First-principles data

## AlTiC2 (R-3m)
DFT (PBE) results
average DOS within approximately ±0.2 eV of the Fermi level: 0.456 states/eV per atom
mean Fermi speed: 4.614 10⁵ m/s
G_VRH: 93.89 GPa
E_Hill: 245.9 GPa
second-order elastic constant C11: 365.0 GPa
second-order elastic constant C12: 139.0 GPa

## rock-salt PbSe (Fm-3m), (110) surface, 4.4 Å film
hybrid DFT (HSE06) results
electron affinity: 3.03 eV
expt.: PbSe (Fm-3m): electron affinity 4.2 eV